According to HSE, interstitial C near the interface of SiO2 on 4H-SiC(1-100) (1.2 Å into the amorphous SiO2 from interface 2, bonded to 1 C + 3 Si at charge +2, bonded to 4 Si at charge -2) (remark: one site in one model; the defect moves or rebonds away from this site) has a total spin moment in charge state -1 of 1 μ_B, a shortest bond length of the C atom, to Si, charge state -1 of 1.843 Å, an intrinsic atomic orbital charge, C atom, q = -1 of -1.10 e and a largest atomic Hirshfeld spin population, on C, charge state -1 of 0.55 μ_B.